Calculated properties

1. Ni4RhNb (F-43m): r2SCAN+rVV10 (remark: doubtful: a missing or small moment may come from starting with too little spin, or none) density of states within about 0.4 eV of the Fermi level 1.090 states/eV per atom